formula	case	functional	remark	result
a free-standing (100) film of 6 cation layers cut from tetragonal (P42/nmc) ZrO2	indexed on a 3.6 × 3.6 × 5.2 Å cell, bare	PBEsol on r2SCAN+rVV10 geometries	not checked against measurements; the film left that phase as it relaxed, and what it became depends on the search	surface excess energy per unit area relative to the parent crystal, averaged over both sides 1.153 J/m^2; ΔE vs. bulk monoclinic (P21/c) 527.3 meV per cation; magnitude of the vacuum-level step across the film 0.00 eV
freestanding (011)-oriented HfO2 thin film 8 cation layers thick, cut from the ferroelectric orthorhombic Pca2_1 phase	polar axis c, with 1 HF taken up on each face per 37 Å² cell	r2SCAN on r2SCAN+rVV10 geometries	not checked against measurements; includes the effect of the field from its faces' net charge; it may have no barrier to the lower form; only metastable	slab energy in excess of the bulk crystal and free HF at 0 K, divided by the total area of both surfaces 0.761 J/m^2; E_rel w.r.t. monoclinic P21/c bulk and HF(g) at 0 K 282.1 meV per cation
a free-standing (111) film of 5 cation layers cut from polar orthorhombic (Pca21) Hf0.5Zr0.5O2	polar axis c, Hf and Zr in alternate planes, 1×2 cell, with 3 × (F⁻ added on the positive face and O replaced by F on the negative face) per 91 Å² cell	PBEsol on r2SCAN+rVV10 geometries	not checked against measurements; includes the effect of the field from its faces' net charge	area-normalized excess energy ΔE/2A (average of both faces, relative to the crystal and free HF and H2O at 0 K) 0.645 J/m^2; ΔE vs. bulk m-phase (P21/c) and free HF and H2O at 0 K 237.9 meV per cation; ΔE_rxn per surface charge pair for bare slab + HF → modified slab + H2O -2.664 eV